crystal & symmetry & case & functional & remark & result \\
\hline
single Ir atom adsorbed on Ni(111) & - & - & RPBE & the same calculation in r2SCAN+rVV10 missed its lab check on metal adatoms & Eb of the adatom relative to the free atom (negative = bound) -4.507 eV \\
low-density non-crystalline InGaZnO4 (mass density 4.75 g/cm³) & - & O atom (bonded to 2 In and 2 Zn; 2.69 Å from the defect) at an O vacancy holding one H (charge -1; as H on metal; the missing O was bonded to 3 In; nearest metals In at 1.6 Å, In at 1.9 Å, In at 2.1 Å, Zn at 3.0 Å and Zn at 3.3 Å) & r2SCAN meta-GGA & such values missed their lab check; a learned potential made the glass; it may ionize in a larger cell; metals trap two of the electrons, and in HSE06 such forms are almost never as stable as charge +1 & ¹⁷O quadrupolar coupling constant C_Q -2.05 MHz; quadrupole asymmetry parameter η 0.69 \\
bond scission of adsorbed CH2CHCH2O that gives CH2CHCH2* and O* on ruthenium (0001) & - & - & r2SCAN+rVV10//rev-vdW-DF2 & not checked against measurements & reaction energy with each species adsorbed separately -1.09 eV \\
reaction MoH2(cyclo[CCHCHCHCH])(Cp)* → MoH2(Cp)* + cyclo[CCHCHCHCH]* on Mo(111) & - & - & harmonic transition-state theory on optB88-vdW//rev-vdW-DF2 & the same calculation in rev-vdW-DF2 missed its lab check on barriers & log10 of the forward rate coefficient in s⁻¹ at 200 °C 7.7; log10 of the forward rate coefficient in s⁻¹ at 300 °C 8.6; log10 of the forward rate coefficient in s⁻¹ at 400 °C 9.3; log10 of the backward rate constant in site⁻¹ s⁻¹ at 300 °C and unit coverages 6.5 \\
the transition state of the gas-phase protolysis Rh(CH2CHCH2)3 + HI → Rh(CH2CHCH2)2I + CH3CHCH2 & - & singlet path & ωB97X-D3(BJ) & - & length of the developing hydrogen–carbon bond 1.49 angstrom; H–C Mayer bond order (forming bond) 0.30 \\
alpha-quartz SiO2 & - & Re dopant on a Si site (Re_Si), M_tot = 1 μ_B at q = 0, M_tot = 2 μ_B at q = -1, metastable state at q = -1 & HISS & such values missed their lab check & E_rel (q = 0, from the q = -1 geometry) 1.44 eV; SHR in charge state 0, from the geometry of charge state -1 40; effective phonon frequency ħΩ for charge state 0 in the 0/-1 configuration coordinate diagram 29 meV; E_rel (q = -1, from the q = 0 geometry) 1.55 eV; SHR in charge state -1, from the geometry of charge state 0 39; effective phonon frequency ħΩ for charge state -1 in the 0/-1 configuration coordinate diagram 33 meV \\
A-type La2O3 & - & La monovacancy (V_La), charge -2, spin 1/2, about Cs symmetry, nucleus: La with 7 O at 2.33 to 2.78 Å, 2.78 Å from the atom with the most spin & PBEsol on HSE06 geometries & this charge is never the stable one; the state is in doubt & local spin population from Voronoi analysis -0.001 electrons \\
m-ZrO2 & - & K dopant on a Zr site (K_Zr), atoms exchanged with reservoirs of the pure elements & HSE06 hybrid DFT & a hybrid suits this metal reservoir poorly; not checked against measurements & defect formation energy at mid-gap 9.52 eV; thermodynamically stable charge state at EF = E_VBM + Eg/2 -3 e; E_form at the VBM (q = +1) 11.98 eV; E_form at the VBM (q = 0) 12.63 eV; E_form at the VBM (q = -1) 14.00 eV; E_form at the VBM (q = -3) 17.42 eV \\
Cu & Fm-3m & Ti substituting for Cu at the unstable stacking fault for 1/6[11-2] slip on (111) & PBEsol on r2SCAN geometries & not checked against measurements & segregation energy at the site closest to the fault plane (negative = bound) -0.039 eV \\
amorphous Al2O3 with 7.2 OH per nm² & - & Mo(CO)6 adsorbed on a full inhibitor layer of benzotriazole (bound by benzotriazole + OH* → C6H4N3* + H2O; 3.6 per nm²), less one molecule per cell,, 1.11 nm² cell, gas at 10 Pa & transition-state theory on r2SCAN+rVV10 & not checked against measurements; one patch of a glass that a learned potential made; the slab has a lower form; with estimated vibrations & log₁₀ of the equilibrium fractional surface coverage of the undissociated molecule at 250 °C, reactions excluded -6.4 \\
TiSi2 & Fddd & Ti antisite on the Si site (Ti_Si), a < b < c axis setting & RPBE + dilute-defect thermodynamics & not checked against measurements & E_f^eff (300 °C, stoichiometric) 2.31 eV; effective defect formation energy E_f,eff from the local Arrhenius slope of concentration at 300 °C, off-stoichiometric with 0.2 at.% excess Si 5.11 eV; effective defect formation energy E_f,eff from the local Arrhenius slope of concentration at 300 °C, off-stoichiometric with 0.2 at.% excess Ti 0.00 eV \\
amorphous HfO2 with 6.7 OH per nm² & - & H2O adsorbed on a full inhibitor layer of chlorotrimethylsilane (bound by SiMe3Cl + H* → SiC3H9* + HCl; 2.5 per nm²), 1.19 nm² cell & HSE06-D3(BJ)//r2SCAN+rVV10 & r2SCAN+rVV10 missed its lab check on layers' densities and losses; one patch of a glass that a learned potential made & adsorption energy of the intact molecule, negative when bound -0.88 eV \\
LaRu2P2 & I4/mmm & r2SCAN structure & r2SCAN with spin–orbit coupling + Boltzmann transport with a constant mean free path & not checked against measurements & orbital MR (B ⊥ I, Bλ = 100 T nm, three-axis average) 0.35 %; orbital MR (B ⊥ I, Bλ = 1000 T nm, three-axis average) 15 %; three-axis-averaged longitudinal orbital magnetoresistance at Bλ = 100 T·nm 0.17 %; three-axis-averaged longitudinal orbital magnetoresistance at Bλ = 1000 T·nm 8.0 % \\
La-doped m-HfO2 (P21/c), 6.25 cat% La, with 1.56% compensating O vacancies & - & unstressed, disorder represented by a single Hf30La2O63 quasirandom cell & r2SCAN+rVV10 & - & mean strain-clamped static permittivity, electronic plus ionic 18.1; lowest principal clamped static permittivity ε^S 15.1; middle principal static relative permittivity at fixed strain 19.0; maximum principal static dielectric constant, strain-clamped 20.1 \\
B4C & Cm & Fe interstitial defect (Fe_i) & DD-RSH-CAM & - & shortest Fe–B separation, defect charge +2 2.03 angstrom; shortest Fe–B separation, defect charge +1 2.02 angstrom; shortest Fe–B separation, defect charge 0 1.96 angstrom; shortest Fe–B separation, defect charge -1 1.93 angstrom \\
amorphous In-Ga-Zn oxide (In:Ga:Zn = 1:3:2) & - & Ga atom (bonded to 4 O at 1.81 to 1.89 Å), defect-free, quenched sample 5 & r2SCAN with semicore states & such values missed their lab check; a learned potential made the glass & ⁷¹Ga C_Q 22.9 MHz \\